Computed values

When ordered YSi1.25Ge0.75 [C2, No. 5] is calculated with optPBE-vdW, the volume is 20.7 Å³/atom.
We ran PET-OMat-S (machine-learned potential) on Lu4CuIn3 [P4/mmm, No. 123] and found that its volume is 23.7 Å³/atom.